compound	system	theory	remark	ground-state Ga partial charge from intrinsic atomic orbitals [e]
Al2O3 on As-terminated In0.5Ga0.5As(001)	Ga atom (bonded to 3 As at 2.45 to 2.57 Å and 1 S at 2.52 Å; bonded to the added S; 2.6 Å into the In0.5Ga0.5As from the interface) at an As dangling bond (backed by one As, one Ga and one In) with S in place of the As (charge 0; 1.3 Å into the In0.5Ga0.5As from the interface) in a stack	HSE06	one small model of the interface; the alloy is an ordered stand-in	0.16
SiO2 film on the GaN(1-100) substrate	Ga atom (bonded to 1 O at 1.84 Å and 2 N at 1.85 Å; 2.0 Å from the defect's centre; 1.1 Å into the GaN from the interface) at an N vacancy (charge +3; 0.6 Å into the GaN from the interface) in a stack	HSE06	one small model of the interface; includes a wider rearrangement of the stack; atoms move off their sites	1.04